Computed values

Mo (110), bare, reaction [C6H5N]H* + Mo(NMe2)4 → [C6H5N]Mo(NMe2)3* + HNMe2 (Mo(NMe2)4 = tetrakis(dimethylamido)molybdenum) at a full inhibitor layer of aniline (bound by aniline → C6H6N* + ½ H2; 2.6 per nm²), less one molecule per cell,, 1.54 nm² surface unit cell, gas-phase pressure of 10 Pa
functional: transition-state theory on rev-vdW-DF2//r2SCAN+rVV10
remark: not checked against measurements; an unconfirmed saddle; with estimated vibrations
log k_b (base 10, backward reaction, s⁻¹) at 250 °C: 10.7
lg of the reactive collision probability at the surface at 250 °C: -3.9

bare TiN(100), reaction RuO4 → RuO3* + O* at a full inhibitor layer of pyrrole (bound by pyrrole → C4H4N* + ½ H2; 3.9 per nm²), less one molecule per cell,, 1.78 nm² cell, gas at 10 Pa
functional: transition-state theory on r2SCAN+rVV10
remark: not checked against measurements; an unconfirmed saddle; other bonds change too; the inhibitors move aside, over an unknown barrier; with estimated vibrations
log k_b (base 10, backward reaction, s⁻¹) at 250 °C: -10.2

bare W(110), reaction Hf(NMe2)4 → C8H23HfN4* + H* (by C-H scission; Hf(NMe2)4 = tetrakis(dimethylamido)hafnium) at a full inhibitor layer of ethanol (bound by EtOH → C2H5O* + ½ H2; 6.7 per nm²), less one molecule per cell,, 1.48 nm² cell, gas at 10 Pa
functional: transition-state theory on rev-vdW-DF2//r2SCAN+rVV10
remark: not checked against measurements; the reference layer relaxed to a lower form; with estimated vibrations
log k_b (base 10, backward reaction, s⁻¹) at 250 °C: 12.2
lg of the reactive collision probability at the surface at 250 °C: -18.4

Ru (0001), bare, reaction CH3S* → CH3* + S* at a full inhibitor layer of methanethiol (bound by MeSH → CH3S* + ½ H2; 6.3 per nm²), 1.57 nm² supercell
functional: transition-state theory on r2SCAN+rVV10
remark: this method missed its lab check on layers' densities and losses; the products may lie far above their lowest places
log k_b (base 10, backward reaction, s⁻¹) at 250 °C: 6.7